First-principles data

compound  case  functional  remark  result
a 5-atom In cluster on bare RuO2(110)  lowest form found, unreacted with the surface  r2SCAN+rVV10  this method missed its lab check; the slab's magnetism may be an artefact; a cluster fell apart in this method  Eb/n relative to isolated adatoms (positive = attractive) -0.15 eV; detachment energy of one atom to an isolated adatom -0.07 eV; binding energy per atom relative to free atoms (positive = bound) 3.15 eV
a 6-atom Mn cluster on monolayer MoSe2  lowest form found, unreacted with the surface  DFT-PBEsol  the same calculation in r2SCAN+rVV10 missed its lab check; its magnetic state differs between methods  Eb/n relative to isolated adatoms (positive = attractive) 1.24 eV; binding energy per atom relative to free atoms (positive = bound) 2.34 eV
Rh2 supported on trimethylsilylated α-cristobalite SiO₂(101) with OSiMe3 and OH surface densities of 2.4 and 2.4 nm⁻², respectively  lowest-energy structure found, unreacted with the surface  r2SCAN+rVV10  this method missed its lab check; an atom lies within the surface; may include a change of the surface itself; rests on an intact structure that is metastable against reacting with the surface  Eb/n relative to isolated adatoms (positive = attractive) 0.58 eV; detachment energy of one atom to an isolated adatom 1.16 eV
Al_3 cluster on the bare TiSi₂(001) surface of the C54 phase  lowest-energy structure found, unreacted with the surface  r2SCAN+rVV10  this method missed its lab check; rests on an intact structure that is metastable against reacting with the surface; the thin slab distorts; the surface is metastable, as it has a lower form  Eb/n relative to isolated adatoms (positive = attractive) 0.40 eV; detachment energy of one atom to an isolated adatom 0.56 eV
supported Nb_2 cluster on θ-TaN(0001) terminated by a complete NH layer at the next N positions  lowest-energy structure found, unreacted with the surface  r2SCAN+rVV10  this method missed its lab check; rests on an intact structure that is metastable against reacting with the surface; the program warned about an electronic state; the slab's magnetism may be an artefact; an idealized termination  Eb/n relative to isolated adatoms (positive = attractive) -0.29 eV; detachment energy of one atom to an isolated adatom -0.57 eV; E_form per atom (vs. bulk metal) 1.92 eV; binding energy per atom relative to free atoms (positive = bound) 4.84 eV
Re_4 cluster on uncovered β-Si₃N₄(0001)  lowest-energy structure found, unreacted with the surface  r2SCAN+rVV10  this method missed its lab check; the surface is metastable, as it has a lower form  Eb/n relative to isolated adatoms (positive = attractive) 0.58 eV; detachment energy of one atom to an isolated adatom -0.11 eV; E_form per atom (vs. bulk metal) 1.62 eV; binding energy per atom relative to free atoms (positive = bound) 6.34 eV
Zn_3 on fully CH₃-terminated Si(111) (one CH₃ on each top Si atom)  lowest-energy structure found, unreacted with the surface  r2SCAN+rVV10  this method missed its lab check; may include a change of the surface itself  Eb/n relative to isolated adatoms (positive = attractive) 0.18 eV; detachment energy of one atom to an isolated adatom 0.44 eV; E_form per atom (vs. bulk metal) 1.39 eV; binding energy per atom relative to free atoms (positive = bound) 0.29 eV
Bi4 adsorbed on single-layer 1T-PtSe₂  lowest-energy structure found, unreacted with the surface  HSE06+D3(BJ)//r2SCAN+rVV10  the same calculation in r2SCAN+rVV10 missed its lab check  Eb/n relative to isolated adatoms (positive = attractive) 1.56 eV; binding energy per atom relative to free atoms (positive = bound) 2.41 eV; dissociation energy into adsorbed 2-atom and 2-atom clusters 2.72 eV
4-atom Mg cluster on the bare m-HfO₂(1̄11) surface  lowest-energy structure found, unreacted with the surface  rev-vdW-DF2  the same calculation in r2SCAN+rVV10 missed its lab check; rests on an intact structure that is metastable against reacting with the surface; the flat form isn't level  Eb/n relative to isolated adatoms (positive = attractive) 0.17 eV; detachment energy of one atom to an isolated adatom 0.21 eV
cluster of 3 Co atoms on the bare RuAl(110) surface  lowest-energy structure found, unreacted with the surface  RPBE  the same calculation in r2SCAN+rVV10 missed its lab check  Eb/n relative to isolated adatoms (positive = attractive) 0.14 eV; detachment energy of one atom to an isolated adatom 0.37 eV; E_form per atom (vs. bulk metal) 0.76 eV; binding energy per atom relative to free atoms (positive = bound) 3.59 eV
5-atom Rh cluster on bare hexagonal La₂O₃(0001)  lowest-energy structure found, unreacted with the surface  DFT-PBEsol  the same calculation in r2SCAN+rVV10 missed its lab check  Eb/n relative to isolated adatoms (positive = attractive) 1.46 eV; detachment energy of one atom to an isolated adatom 2.32 eV; E_form per atom (vs. bulk metal) 2.11 eV; binding energy per atom relative to free atoms (positive = bound) 4.57 eV; dissociation energy into adsorbed 3-atom and 2-atom clusters 3.81 eV
Cu(111)-supported Re3 cluster  lowest-energy structure found, unreacted with the surface  r2SCAN+rVV10  this method missed its lab check  Eb/n relative to isolated adatoms (positive = attractive) 1.82 eV; detachment energy of one atom to an isolated adatom 3.05 eV; E_form per atom (vs. bulk metal) 3.01 eV; binding energy per atom relative to free atoms (positive = bound) 4.95 eV
Ti(0001)-supported Re3 cluster  lowest-energy structure found, unreacted with the surface  DFT-PBEsol  the same calculation in r2SCAN+rVV10 missed its lab check; includes a change of the slab's own moment; the program warned about an electronic state; the slab's magnetism may be an artefact  Eb/n relative to isolated adatoms (positive = attractive) 0.23 eV; detachment energy of one atom to an isolated adatom 0.46 eV; E_form per atom (vs. bulk metal) 1.09 eV; binding energy per atom relative to free atoms (positive = bound) 7.70 eV
a 3-atom Au cluster on monolayer 1T-SnS2  lowest form found, unreacted with the surface  r2SCAN+rVV10  this method missed its lab check; a much lower form may have been missed; rests on an intact structure that is metastable against reacting with the surface; the flat form may be barely stable, or a saddle  Eb/n relative to isolated adatoms (positive = attractive) 0.83 eV; detachment energy of one atom to an isolated adatom 1.56 eV
cluster of 4 Sn atoms on the bare GaAs(110) surface  lowest-energy structure found, unreacted with the surface  r2SCAN+rVV10  this method missed its lab check; the flat form isn't level  Eb/n relative to isolated adatoms (positive = attractive) 0.39 eV; detachment energy of one atom to an isolated adatom 0.70 eV; binding energy per atom relative to free atoms (positive = bound) 3.05 eV; dissociation energy into adsorbed 2-atom and 2-atom clusters 0.73 eV
a 3-atom W cluster on monolayer WS2  lowest form found, unreacted with the surface  DFT-PBEsol  the same calculation in r2SCAN+rVV10 missed its lab check; the intact adatom is only metastable; rests on an intact structure that is metastable against reacting with the surface; the flat form isn't level  Eb/n relative to isolated adatoms (positive = attractive) 2.78 eV
Rh(111)-supported Re6 cluster  lowest-energy structure found, unreacted with the surface  DFT-PBEsol  the same calculation in r2SCAN+rVV10 missed its lab check  Eb/n relative to isolated adatoms (positive = attractive) 1.24 eV; detachment energy of one atom to an isolated adatom 1.68 eV; E_form per atom (vs. bulk metal) 1.45 eV; binding energy per atom relative to free atoms (positive = bound) 7.33 eV; dissociation energy into adsorbed 4-atom and 2-atom clusters 2.52 eV; dissociation energy into adsorbed 3-atom and 3-atom clusters 2.16 eV